Q: What does HSE06 hybrid DFT give for a (001) slab of monoclinic NiV2S4 (space group C2/m, No. 12) (d_slab = 10.4 Å)?
A: The E_vac − E_F is 5.30 eV.

Q: What does r2SCAN meta-GGA give for arsenic at the indium position in hexagonal YInO3 (yttrium indium oxide) (space group P63cm, No. 185) (1 out of 6)?
A: The ΔE_sub is 2.65 eV.